Crystal  Symmetry  System  Method  Volume [Å^3/atom]
Ge6Se5Te  C2/m  under an applied pressure of 2 GPa  PET-OMat-S (machine-learned potential)  23.0